[TASK] Au₅Ag₄In₂ [Pbam]: electronic DOS in a window of about ±0.4 eV centered on the Fermi energy = 0.258 states/eV per atom
[r2SCAN] γ-Ag₃SI, Te substituting for I (TeI), 1 in every 9 substituted: total spin moment ms of the cell = 1 μ_B, largest local spin magnetic moment μ_spin = 0.200 μ_B
[PBEsol] NbW7 [R-3m], neutral Nb-on-W antisite (site 2 of 3), 32-atom cell: electronic DOS in a window of about ±0.4 eV centered on the Fermi energy = 0.414 states/eV per atom
[HSE06] LiCaGaN₂ [P2₁/c]: theoretical largest energy gap near the Fermi level = 3.517 eV, theoretical energy gap between occupied and unoccupied states = 3.517 eV
[GW (G0W0@r2SCAN)] HgZnC₄N₄S₄ [P1], neutral N vacancy (VN), periodic cell with 28 atoms: theoretical energy gap between occupied and unoccupied states = 2.026 eV
[PET-OMat-S (machine-learned potential)] SrFe₂NAs(100) slab [Cmcm], d_slab = 7.7 Å: surface energy = 1.14 J/m²
[r2SCAN] Tl₂InTiCl₆ [R3̄], S substituting for Cl (SCl), 1 in every 18 substituted: theoretical largest energy gap near the Fermi level = 0.967 eV, theoretical energy gap between occupied and unoccupied states = 0.519 eV
[TASK] Li₂B₄O₇ [I4₁cd], As substituting for O (AsO) (site 3 of 4), 1 in every 28 substituted: total spin moment ms of the cell = 0.998 μ_B, largest local spin magnetic moment μ_spin = 0.421 μ_B
[LDA] Sb₆Se₄Te₅ [C2/m], two-dimensional crystal, 1L: theoretical energy gap = 0.37 eV
[r2SCAN] Ge3Si2C [I-4m2], (100) surface, 3.7 Å film, hydrogen-capped: ionization potential = 4.56 eV
[SevenNet-0 (machine-learned potential)] HgZn₃STe₃ [P3m1]: G_VRH = 12.13 GPa, E_VRH = 33.19 GPa, elastic constant C11 = 55.76 GPa, elastic constant C12 = 35.29 GPa, elastic constant C13 = 30.52 GPa, elastic constant C33 = 73.77 GPa
[mBEEF] CrMo₂CN₂(112̄0) slab [P6̄m2], d_slab = 8.5 Å: E_vac − EF = 4.38 eV
[PBEsol] MnFe₅Co₂Ni₂ [P4mm] (remark: doubtful): a = 2.448 angstrom, c = 17.53 angstrom
[PBEsol] YScSb2 [P-3m1], neutral Sb interstitial, 36-atom cell: electronic DOS in a window of about ±0.4 eV centered on the Fermi energy = 0.303 states/eV per atom
[HSE06] Cu₁₀Sn₃ [P6₃/m], Pb substituting for Sn (PbSn), 1 in every 6 substituted (remark: doubtful: it includes the strain energy of another functional's geometry): substitution energy = 0.68 eV
[optB88-vdW] InGa2Al4N7 [R3m], neutral Al vacancy (site 3 of 4), 42-atom cell, from the pure elements (remark: doubtful: it includes the strain energy of another functional's geometry): ΔEf = 8.91 eV
[LDA] WMo₃S₂Se₆ [Pm], neutral S vacancy (VS) (next to 1 Mo and 2 W), pure-element reservoirs, 24-atom supercell (remark: doubtful: it includes the strain energy of another functional's geometry): ΔEf = 4.19 eV
[HSE06] Rh₄NiZn(010) slab [C2/m], d_slab = 11.8 Å: electronic DOS in a window of about ±0.2 eV centered on the Fermi energy = 0.829 states/eV per atom
[r2SCAN] A15 V3Au [Pm-3n], Y substituting for Au, 1 in 8: electronic DOS in a window of about ±0.4 eV centered on the Fermi energy = 1.295 states/eV per atom
[PBEsol] CuZnBi(110) slab [F4̄3m], d_slab = 8.7 Å: surface energy = 0.57 J/m²
[r2SCAN] Zr₄Cu₂Au₂AlGa₃ [Cmm2]: average distance between Cu and its 8 nearest neighbours = 2.610 angstrom
[r2SCAN] WRh₃ [P6₃/mmc], Re substituting for W (ReW), x_Re = 25%: electronic DOS in a window of about ±0.4 eV centered on the Fermi energy = 0.751 states/eV per atom
[HSE06] TiBiO₄ [Cmcm]: theoretical energy gap = 0.00 eV
[PBEsol] Mn₂V₃O₈ [C2/m], neutral Mn-on-vanadium antisite (Mn_V) (site 1 of 2), periodic cell with 26 atoms: spin polarization around the Fermi energy = 31.03 %, total spin moment ms of the cell = 23.25 μ_B, largest local spin magnetic moment μ_spin = 3.906 μ_B
[r2SCAN] TaFeGe [P6̄2m]: bulk modulus B0 = 235 GPa
[PBEsol] KScSeTe(112̄0) slab [R3m], d_slab = 8.2 Å: conduction band minimum below the vacuum level = 3.05 eV
[PBEsol] Mg₂TiPd₉ [P4/mmm], neutral Ti-on-Pd antisite (TiPd) (site 1 of 4), pure-element reservoirs, 48-atom supercell (remark: doubtful): ΔEf = -0.70 eV
[r2SCAN+rVV10] CoPtGe4 [R-3m]: E_f = -0.17 eV atom⁻¹
[PBEsol] Sc₃Pt₂Al(100) slab [Immm], d_slab = 7.1 Å: electronic DOS in a window of about ±0.2 eV centered on the Fermi energy = 0.717 states/eV per atom
[HISS] Sc₆InS₄ [P2₁/m], neutral Sc vacancy (VSc) (3-fold site), periodic cell with 44 atoms: electronic DOS in a window of about ±0.4 eV centered on the Fermi energy = 0.405 states/eV per atom
[HSE06] PdAu2Cu4Sn5 [P3m1], neutral Pd-on-Sn antisite (site 5 of 5), 36-atom cell, from the pure elements (remark: doubtful: it includes the strain energy of another functional's geometry): ΔEf = -0.14 eV
[PBEsol] BaSbAs(112̄0) slab [P3m1], d_slab = 9.6 Å: surface energy = 0.43 J/m²